{"formula": "BiSbO2Se", "sg": "Cmmm", "case": "-2.25% biaxial strain parallel to (001)", "xc": "DFT (r2SCAN)", "total energy per atom referenced to zero strain [meV per atom]": 11.58, "⟨σ_∥⟩ (tension positive) [GPa]": -4.649}
{"formula": "Pd7Cd", "sg": "Fm-3m", "case": "+1.2% biaxial strain parallel to (110)", "xc": "PET-OMat-S (machine-learned potential)", "total energy per atom referenced to zero strain [meV per atom]": 2.875, "⟨σ_∥⟩ (tension positive) [GPa]": 2.401}
{"formula": "SrPtPb", "sg": "P213", "case": "-1.5% biaxial strain parallel to (001)", "xc": "PET-OMAD-S (machine-learned potential)", "total energy per atom referenced to zero strain [meV per atom]": 3.112, "⟨σ_∥⟩ (tension positive) [GPa]": -1.146}
{"formula": "Cd2ZnWO6", "sg": "P21/c", "case": "+3% [001]/[010] shear strain", "xc": "DFT (r2SCAN)", "total energy per atom referenced to zero strain [meV per atom]": 2.014, "shear stress [GPa]": 1.867}
{"formula": "Ba2LaTaO6", "sg": "C2/m", "case": "-1% axial strain in the [100] direction", "xc": "DFT (PBEsol)", "total energy per atom referenced to zero strain [meV per atom]": 0.858, "applied uniaxial stress (σ > 0 for tension) [GPa]": -1.602}
{"formula": "A15 V3Co", "case": "+3% axial strain in the [110] direction", "xc": "HSE03", "total energy per atom referenced to zero strain [meV per atom]": 9.457, "applied uniaxial stress (σ > 0 for tension) [GPa]": 8.363}
{"formula": "stannite Cu2ZnSiTe4", "sg": "I-42m", "case": "+2.4% biaxial strain parallel to (001)", "xc": "optB88-vdW", "total energy per atom referenced to zero strain [meV per atom]": 5.822, "⟨σ_∥⟩ (tension positive) [GPa]": 1.306}
{"formula": "indium monoantimonide", "sg": "Cmcm", "case": "+2% biaxial strain parallel to (100)", "xc": "MS-PBEl", "remark": "doubtful", "total energy per atom referenced to zero strain [meV per atom]": 6.948}